First-principles data

| crystal | space group | system | functional | mean atomic volume [Å³/atom] |
|---|---|---|---|---|
| Hf4CN3 | Pmmm | at 3 GPa | DFT-PBEsol | 11 |
| YInGa<sub>2</sub>Al<sub>2</sub>As<sub>6</sub> | Cm | - | MACE-MPA-0 (machine-learned potential) | 26 |